## Be-Ti co-doped wurtzite AlN with 4.17% Be and 4.17% Ti on the cation sites, σ = 0, single SQS configuration, Al44Be2Ti2N48
LDA results
clamped static relative permittivity perpendicular to the c axis: 8.57
εzz (static, z ∥ c) at constant strain: 10.40

## Sr-Hf co-doped wurtzite AlN with 12.5% Sr and 12.5% Hf on the cation sites, σ = 0, single SQS configuration, Al36Sr6Hf6N48
r²SCAN results
clamped static relative permittivity perpendicular to the c axis: 9.90
εzz (static, z ∥ c) at constant strain: 11.70

## wz-Zn0.67Mg0.33O with Ge and compensating vacancies on 4.17% and 4.17% of the cation lattice sites, respectively, σ = 0, single SQS configuration, Zn28Mg16Ge2O48
LDA results
remark: not checked against measurements
clamped static relative permittivity perpendicular to the c axis: 7.78
εzz (static, z ∥ c) at constant strain: 9.11

## w-ZnO:Cd with Cd at 8.33% of cation sites, (0001) film, +3% epitaxial strain, one Zn44Cd4O48 SQS supercell
GGA-PBEsol results
remark: not checked against measurements; the gap is narrow, which makes responses unsure
clamped static relative permittivity perpendicular to the c axis: 11.28
εzz (static, z ∥ c) at constant strain: 12.22